First-principles data

We ran hybrid DFT (HSE06) on Sc$_{2}$Ga$_{2}$AlAs$_{5}$ in I$\bar{4}$m2 and found that its computed energy band gap is 1.5 eV. We ran rSCAN on IrRhCdAl in F$\bar{4}$3m and found that its ΔH$_{f}$ is -0.5 eV/atom.